[r²SCAN molecular dynamics] bare Pd(100), recoil ejection of Pd from the surface, kick along the outward normal to the Pd atom, which has 8 Pd-Pd bonds to the surface and is outermost, 1.21 nm² cell at 0 K, one trajectory after a recoil of 5.426 eV: kinetic energy of the Pd along the normal (at 16.84 fs) = 4.99 eV, kinetic energy of the Pd along the normal (at 35.42 fs) = 4.19 eV, kinetic energy of the Pd along the normal (at 52.36 fs) = 3.45 eV, kinetic energy of the Pd along the normal (at 75.34 fs) = 2.52 eV, kinetic energy of the Pd along the normal (at 102.78 fs) = 1.68 eV, kinetic energy of the Pd along the normal (at 130.54 fs) = 1.16 eV